Calculated properties

We ran r2SCAN on Gd6WO12 (gadolinium tungsten oxide) [R-3] and found that its formation energy is -3.5 eV/atom. In experiments on Gd6WO12 (phase not stated), the formation enthalpy is -6410.3 kJ/mol, or -3.4968 eV/atom (298 K).